DFT results

Q: What does r2SCAN give for Ba1 In1 Y1 (space group P4/nmm, tetragonal)?
A: The net magnetic moment μ is 0.0 Bohr magnetons per atom.

Task: estimate the r2SCAN+rVV10 result for Bi1 Cd1 K2 Sb1 Sr1 (space group Pmc21, orthorhombic).
Answer: formation energy per atom -0.7 eV per atom

Q: What does r2SCAN give for Ba1 O6 Pb1 Te1 (space group P312, trigonal)?
A: The Te 5s PDOS per atom integrated over occupied states is 0.7, the band center ε_5s − E_VBM of occupied Te states is -8.95 eV, the Te 5p PDOS per atom integrated over occupied states is 1.2, the band center ε_5p − E_VBM of occupied Te states is -4.60 eV, the O 2p PDOS per atom integrated over occupied states is 5.0 and the band center ε_2p − E_VBM of occupied O states is -1.83 eV.

Task: estimate the r2SCAN+rVV10 result for Cs2PtTe2 (space group Immm).
Answer: b-axis hole mass m_h,b 0.70 mₑ, effective mass of holes in the a direction 1.0 mₑ and c-axis hole mass m_h,c 2.2 mₑ

Task: estimate the r2SCAN result for Au2 Sc1 Zn2 (space group I4/mmm, tetragonal).
Answer: abs(C_Q) for Zn 8.85 MHz and highest nuclear quadrupole resonance frequency of zinc 2.66 MHz

Task: estimate the r2SCAN+rVV10 result for Sr2NpZrS6 (space group P21/c).
Answer: Zr–S nearest-neighbor distance 2.55 Å, Np–S nearest-neighbor distance 2.66 Å and Sr–S nearest-neighbor distance 2.97 Å

Task: estimate the r2SCAN+rVV10 result for SrIrCl6 (space group C2/m).
Answer: Ir–Cl nearest-neighbor distance 2.28 Å and Sr–Cl nearest-neighbor distance 3.07 Å

Task: estimate the r2SCAN result for Bi3 Sb3 Zr10 (space group P-62m, hexagonal).
Answer: unscreened free-electron (Drude) plasma energy 2.25 eV, unscreened plasma energy (minimum over polarisation directions) 1.29 eV, lowest plasmon excitation energy 16.91 eV, plasmonic quality factor −ε_1/ε_2 at 633 nm 0.08, solar absorptivity of the opaque material 46 % and luminous transmittance T_lum for a 10 nm thin film 29 %